DFT results

InGaTe2, sheet; DFT-LDA; electron affinity 4.09 eV
PbSe, two-dimensional (2D) nanosheet, +2.4% in-plane biaxial strain; r2SCAN meta-GGA; electron affinity 3.10 eV
Mg2GeBr6, sheet; HSE06@PBE; electron affinity 2.89 eV
Bi2S3, sheet, on the lattice of Bi2Se3; DFT (PBE); electron affinity 5.71 eV
Al2SeS, two-dimensional (2D) nanosheet, +3% in-plane biaxial strain; DFT-LDA; electron affinity 4.13 eV
Cd2AsBr, sheet, +1.6% uniaxial strain in its plane, at right angles to a shortest lattice vector; r2SCAN meta-GGA (remark: doubtful); electron affinity 4.41 eV
CdZnBr4, two-dimensional (2D) nanosheet; DFT (PBEsol); electron affinity 3.64 eV
BiSbSeTe2, sheet; DFT (PBEsol) (remark: doubtful); electron affinity 4.56 eV
InGa5Te6, two-dimensional (2D) nanosheet, -2.4% in-plane biaxial strain; DFT (PBEsol); electron affinity 3.50 eV
YI3, two-dimensional (2D) nanosheet, at the lattice parameters of BiI3; HSE06 hybrid DFT; electron affinity 3.11 eV
Pb2SSe, two-dimensional (2D) nanosheet, +1% in-plane biaxial strain; vdW-DF-cx (remark: doubtful); electron affinity 3.10 eV
MoTe2, sheet; DFT (PBE); electron affinity 3.78 eV
ScNbN2Br2, two-dimensional (2D) nanosheet; HSE06 hybrid DFT (remark: doubtful); electron affinity 5.87 eV
GaS, two-dimensional (2D) nanosheet; PBE+D3; electron affinity 4.00 eV
Ga2TeSe, two-dimensional (2D) nanosheet; HSE06 hybrid DFT (remark: doubtful); electron affinity 4.06 eV
GeBi2Te4, two-dimensional (2D) nanosheet; PW91; electron affinity 4.18 eV